Computed values

Formula; Symmetry; System; Theory; Calculated band gap [eV]
LaYBi; P4/nmm; (100) surface, 4.6 Å film; LDA; 0.00
tetragonal La1 Rh1 Sn3; I4mm; (100) surface plane, 9.5 Å slab; HISS+SOC; 0.00
Ca2Li8As3P; Pm; -; PBEsol; 0.87
Sr2Ca2Bi2S; I4/mmm; (100) surface, 10.3 Å film; BEEF-vdW; 0.54
hexagonal Bi1 F1 S1; P63mc; (11-20) surface plane, 8.1 Å slab; HSE06; 2.88
Mg3 Pd1 Pt1; -; (001) slab, ~9 Å thick ({110} of the parent tetragonal lattice); HSE06; 0.00
Sr4MoWO8; Cmmm; -; HSE06; 0.00
pyrite-type GeN2; Pa-3; -; HSE06; 3.95
Au2Ga2Sn; P63/mmc; (0001) surface, 6.4 Å film; HSE06; 0.00
tetragonal Bi1 Ti2; I4/mmm; (100) surface plane, 6.1 Å slab; PBEsol; 0.00
tetragonal Mn1 Rh1 Zr2; P4/mmm; (110) surface plane, 6.8 Å slab; PBEsol; 0.00
orthorhombic Ag1 Cu1 P2 Se2; Pmc21; -; r2SCAN; 0.00
Mg2Pd2In3; C2/m; (100) surface, 13.7 Å film; HSE06; 0.00
monoclinic Ca2 N5 W2; C2/m; (001) surface plane, 22.8 Å slab; r2SCAN; 0.00
tetragonal Au1 La1 Pt1 Si2; P4/nmm; (100) surface plane, 10.8 Å slab; r2SCAN+SOC; 0.00
monoclinic Al2 Ga2 N1 P3; Cm; (010) surface plane, 7.3 Å slab; r2SCAN+SOC; 1.92
rhombohedral magnesium cyanamide; R-3m; -; HSE06; 5.15
BaCuO4; P-1; -; r2SCAN; 0.84
CuCo2As2O8; P-1; (001) surface, 6.2 Å film; HISS; 4.15
monoclinic Ge1 Mg4 N8 Si1 Ti2; Pm; -; DD-RSH-CAM; 4.68
monoclinic I1 O5 Sr2; C2; (100) surface plane, 13.6 Å slab; vdW-DF-cx; 0.00
CaPtAuAl2; P4/nmm; -; r2SCAN; 0.00
tetragonal Mg1 N2 Zr1; I41/amd; (101) surface plane, 16.0 Å slab; HISS; 2.60
VCu2; P6/mmm; (10-10) surface, 14.3 Å film; HSE06; 0.00